First-principles data

Within r2SCAN+rVV10//rev-vdW-DF2, SiCl3 adsorbed on Ni-terminated δ-Ni2Si(100) (axes b < a < c) precovered with 7.6 O per nm² (slab cell with a surface area of 1.05 nm²) (remark: the same calculation in rev-vdW-DF2 missed its lab check on clean surfaces; the surface itself rearranges; the layer rearranges into a higher form than its reference, and a lower one may exist; the layer has a lower arrangement that the search missed; may include a further rebuilding of the surface) is found to have an energy of formation from HCl(g), SiH4(g) and H2(g) of -4.04 eV and a change in E_ads with respect to the pristine surface (positive = less strongly bound) of 0.19 eV. an extra Ni atom in amorphous MgAl2O4 (charge +1, mean over cells) was studied in HSE06 on r2SCAN geometries (remark: not checked against measurements; a learned potential made the glass), where its energy barrier to migrate 10 Å from the most stable site equals 1.67 eV. polar orthorhombic (Pca21) HfO2 with Ag on 6.25% of the cation sites and compensating vacancies on 4.69% of the O sites (stress-free, one quasi-random Hf30Ag2O61 cell) was studied in r2SCAN+rVV10, where its average Bader charge of Ag equals 0.63 e, its average Bader charge of Hf equals 2.72 e and its average Bader charge of O equals -1.36 e. Within DFT (PBEsol), Sc,V-codoped polar orthorhombic ZrO2 (Pca2₁) with 6.25% Sc and 6.25% V on the cation sites (σ = 0, Zr28Sc2V2O64 SQS (one configuration), homogeneous P reversal through P4_2/nmc) (remark: the same calculation in r2SCAN+rVV10 missed its lab check; real films switch at far lower fields) is found to have a homogeneous-switching coercive field from the path's steepest slope, forward of 7.8 MV/cm and an intrinsic switching field from the maximum slope of the energy path, backward of 7.6 MV/cm. Within transition-state theory on rev-vdW-DF2//r2SCAN+rVV10, the etch step *AsH2 + *AsH → *As + AsH3(g) (AsH3 forming from AsH2 and a neighbouring AsH; once the site has reacted with 3 HBr) on pristine GaAs(110) (A_cell = 1.35 nm²) (remark: not checked against measurements; the initial surface may have a lower form; the products lie above the transition state) is found to have a log (base 10) of the elementary rate constant for barrier crossing, in 1/s, at a temperature of 25 °C of 4.7, a log (base 10) of the elementary rate constant for barrier crossing, in 1/s, at a temperature of 250 °C of 8.0 and a log (base 10) of the elementary rate constant for barrier crossing, in 1/s, at a temperature of 600 °C of 9.8. gaseous TiMeCl2 (name: dichloro(methyl)titanium) was studied in binary-encounter-Bethe (BEB) theory on Hartree-Fock orbitals with an ωB97M-V threshold (remark: not checked against measurements), where its electron-impact TICS at 10 eV equals 0.0824 Å². Within r2SCAN+rVV10, P42/nmc-phase Hf0.5Zr0.5O2 (tetragonal) (+1% biaxial strain relative to the polar phase's (011) plane, lowest-energy orientation for this phase, one Hf16Zr16O64 SQS cell) (remark: this method missed its lab check) is found to have a total energy relative to the ferroelectric orthorhombic (Pca2_1) film of 62.3 meV per formula unit. Within optB88-vdW//rev-vdW-DF2, the splitting of surface-bound NH3 into surface-bound NH2 and H on the iridium (211) surface already carrying 1.6 cyclopentadienyl ligands per square nanometer (slab cell with a surface area of 1.82 nm²) (remark: the same calculation in rev-vdW-DF2 missed its lab check on clean surfaces' barriers) is found to have an activation barrier relative to the adsorbed reactant of 0.98 eV and an Ea,rev (from separately adsorbed products) of 1.63 eV.